Within PET-OMat-S (machine-learned potential), TiRh₈ in #139 is found to have an E_form of -0.26 eV/atom.
Within SevenNet-l3i5 (machine-learned potential), a neutral Mg antisite on the Ni site (MgNi) in Mg₃Ni₂Ga in #227 (24-atom supercell, referenced to the pure elements) is found to have a formation energy of 1.11 eV.
Within DD-RSH-CAM, a neutral N vacancy in MnN2Cl2 in C2/m (35-atom cell) (remark: not the ground state) is found to have a computed widest gap in the density of states around EF of 8.115 eV, a computed energy of the lowest unoccupied state relative to the highest occupied state of 8.115 eV, a total spin moment ms of the cell of 38 μB and a largest local spin magnetic moment μ_spin of 4.715 μB.
Within HSE06 hybrid DFT, MnFe₃Co₁₀ in #6 (remark: doubtful: it includes the strain energy of another functional's geometry) is found to have an E_form of 0.05 eV/atom.
Within r2SCAN meta-GGA, a CoIn₂(101) slab in #140 (4.2 Å thick film) (remark: doubtful: it includes the strain energy of another functional's geometry) is found to have a surface energy per unit area of 0.87 J/m2.
Within DFT-LDA, LiTlZnSe₂ in #156 (remark: doubtful: it includes the strain energy of another functional's geometry) is found to have an E_form of -0.69 eV/atom.
La₆PSb₅ in #12 was studied in DFT-LDA, where its electronic DOS in a window of about ±0.4 eV centered on the Fermi energy equals 0.207 states/eV per atom.
The (100) surface of RuCoNi in C2/m (20.9 Å film) was studied in DFT-LDA, where its magnetic moment per atom equals 0.46 Bohr magnetons per atom.
a Ti₃CN₂(010) slab in #63 (12.7 Å thick film) was studied in HSE06 hybrid DFT (remark: doubtful: it includes the strain energy of another functional's geometry), where its surface energy per unit area equals 1.64 J/m2.
Within GGA-PBEsol, a Co dopant on a Pt site (CoPt) in PtZn₃ in #59 (1 in every 8 substituted) is found to have a ΔE_sub of 1.37 eV.
a KLiO(001) slab in #64 (12.8 Å thick film) was studied in HSE06 hybrid DFT, where its computed minimum direct band gap equals 3.253 eV.
A (010) surface slab of CdNiF₄ (thickness ≈ 10 Å, indexed as {110} in the underlying tetragonal cell, Cl substituted for the outermost F) was studied in HSEsol, where its conduction band minimum below the vacuum level equals 4.71 eV.
The (100) surface of PtAg2 in P2/m (13.9 Å film) was studied in r2SCAN meta-GGA, where its electronic DOS in a window of about ±0.2 eV centered on the Fermi energy equals 0.394 states/eV per atom.
a Sc₂NS(112̄0) slab in #194 (8.3 Å thick film) was studied in r2SCAN meta-GGA, where its electronic DOS in a window of about ±0.2 eV centered on the Fermi energy equals 0.334 states/eV per atom.
Within GGA-PBEsol, a CaNi₄Si₆(001) slab in #121 (12.6 Å thick film) is found to have an electronic DOS in a window of about ±0.2 eV centered on the Fermi energy of 0.350 states/eV per atom.
Within SevenNet-l3i5 (machine-learned potential), Rh2Pt in P-3m1 is found to have an E_form of 0.00 eV/atom.